Computed values

formula & symmetry & system & theory & VBM depth below vacuum [eV] \\
\hline
(100)-oriented CdZnO₂ surface & Pmn2₁, No. 31 & 8.5 Å film & HSE06@PBE & 7.14 \\
(10-10)-oriented 2H-SiC surface & - & 10.6 Å film, hydrogen-capped & HSE06@PBE & 5.57 \\